hexagonal iron lead germanide (Fe$_3$PbGe$_2$) (No. 187) by DFT (PBEsol) -> transverse sound velocity v$_t$ of the polycrystalline aggregate 2.356 km s⁻¹, elastic-constant Debye temperature T$_D$ 315.3 K
monoclinic hafnium zirconium oxide (HfZr$_3$O$_8$) (No. 10) by GAM -> transverse sound velocity v$_t$ of the polycrystalline aggregate 3.953 km s⁻¹, elastic-constant Debye temperature T$_D$ 557.3 K
ordered In0.25Ga0.25Al0.5N (Cm, no. 8) by DFT (PBEsol) -> transverse sound velocity v$_t$ of the polycrystalline aggregate 4.216 km s⁻¹, elastic-constant Debye temperature T$_D$ 612.9 K
monoclinic intermetallic PtAg$_3$ (No. 12) by DFT (PBEsol) -> transverse sound velocity v$_t$ of the polycrystalline aggregate 1.836 km s⁻¹, elastic-constant Debye temperature T$_D$ 243.9 K
trigonal magnesium telluromolybdate (No. 149) by DFT (PBEsol) (remark: doubtful) -> transverse sound velocity v$_t$ of the polycrystalline aggregate 2.810 km s⁻¹, elastic-constant Debye temperature T$_D$ 412.0 K
monoclinic Zn$_3$SiGe$_2$P$_6$ (No. 5) by B3LYP -> transverse sound velocity v$_t$ of the polycrystalline aggregate 3.806 km s⁻¹, elastic-constant Debye temperature T$_D$ 457.6 K
PbGe3O8 (Cmmm) by r2SCAN meta-GGA -> transverse sound velocity v$_t$ of the polycrystalline aggregate 3.821 km s⁻¹, elastic-constant Debye temperature T$_D$ 580.6 K
Al2TeSSe (Cc, no. 9) by DFT (PBEsol) -> transverse sound velocity v$_t$ of the polycrystalline aggregate 2.072 km s⁻¹, elastic-constant Debye temperature T$_D$ 225.4 K
orthorhombic zinc diphosphide (No. 33) by DFT (PBEsol) -> transverse sound velocity v$_t$ of the polycrystalline aggregate 3.507 km s⁻¹, elastic-constant Debye temperature T$_D$ 432.3 K [experiment: ZnP2 (α, P41212): Debye temperature = 465 K]
monoclinic Mg$_3$Sr$_2$AsP$_7$ (No. 8) by PET-OMAD-S (machine-learned potential) -> transverse sound velocity v$_t$ of the polycrystalline aggregate 3.326 km s⁻¹, elastic-constant Debye temperature T$_D$ 398.5 K
monoclinic zinc lead sulfide (ZnPb$_3$S$_4$) (No. 12) by DFT (PBEsol) -> transverse sound velocity v$_t$ of the polycrystalline aggregate 1.560 km s⁻¹, elastic-constant Debye temperature T$_D$ 181.8 K
tetragonal B$_5$N$_2$P$_2$As (No. 119) by GFN1-xTB (tight binding) -> transverse sound velocity v$_t$ of the polycrystalline aggregate 6.618 km s⁻¹, elastic-constant Debye temperature T$_D$ 1018 K